Calculated properties

TaN in No. 187, cleavage fracture on (01-12) planes, WC-type, cleaved between atomic layers 0.42 Å apart to give N- and Ta-terminated surfaces | r²SCAN (remark: r2SCAN probably overstates the clean faces' magnetism) | energy per unit area to pull the two half-crystals rigidly apart by 1.05 Å: 5.936 J/m2 | energy per unit area to pull the two half-crystals rigidly apart by 1.4 Å: 7.179 J/m2 | energy per unit area to pull the two half-crystals rigidly apart by 1.9 Å: 7.980 J/m2 | energy per unit area to pull the two half-crystals rigidly apart by 2.6 Å: 8.474 J/m2 | energy per unit area to pull the two half-crystals rigidly apart by 3.6 Å: 8.708 J/m2 | unrelaxed cleavage energy at full separation: 8.807 J/m2
Mo in No. 229, cleavage along a (100) plane doped with Ga at Mo sites, 2.52 Ga atoms/nm² (1 per 4 primitive surface cells), charge-neutral supercell, cleaved between atomic layers 1.58 Å apart | r²SCAN (remark: r2SCAN probably overstates the clean faces' magnetism) | energy per unit area to pull the two half-crystals rigidly apart by 0.25 Å: 0.422 J/m2 | energy per unit area to pull the two half-crystals rigidly apart by 0.45 Å: 1.100 J/m2 | energy per unit area to pull the two half-crystals rigidly apart by 0.65 Å: 1.879 J/m2 | energy per unit area to pull the two half-crystals rigidly apart by 0.9 Å: 2.838 J/m2 | energy per unit area to pull the two half-crystals rigidly apart by 1.4 Å: 4.374 J/m2 | energy per unit area to pull the two half-crystals rigidly apart by 2.2 Å: 5.743 J/m2
TiN in No. 225, cleavage along a (100) plane doped with C at N sites, areal density of C 2.79 per nm² (1 every 4 planar primitive cells), neutral cell, cut across a 2.12 Å interlayer gap, mixed Ti/N termination on each face | r²SCAN | energy per unit area to pull the two half-crystals rigidly apart by 0.25 Å: 0.487 J/m2 | energy per unit area to pull the two half-crystals rigidly apart by 0.38 Å: 0.900 J/m2 | energy per unit area to pull the two half-crystals rigidly apart by 0.45 Å: 1.128 J/m2 | energy per unit area to pull the two half-crystals rigidly apart by 0.65 Å: 1.740 J/m2 | energy per unit area to pull the two half-crystals rigidly apart by 0.9 Å: 2.357 J/m2 | energy per unit area to pull the two half-crystals rigidly apart by 1.4 Å: 3.067 J/m2
Ir in Fm-3m, cleavage through a sheet of Ta on Ir sites in the (111) plane, 3.91 Ta per nm² or 1 per 4 primitive cells of the plane, neutral cell, cut between atomic planes 2.22 Å apart | r²SCAN | energy per unit area to pull the two half-crystals rigidly apart by 0.25 Å: 0.567 J/m2 | energy per unit area to pull the two half-crystals rigidly apart by 0.45 Å: 1.399 J/m2 | energy per unit area to pull the two half-crystals rigidly apart by 0.65 Å: 2.249 J/m2 | energy per unit area to pull the two half-crystals rigidly apart by 0.9 Å: 3.162 J/m2 | energy per unit area to pull the two half-crystals rigidly apart by 1.4 Å: 4.366 J/m2 | energy per unit area to pull the two half-crystals rigidly apart by 2.2 Å: 5.128 J/m2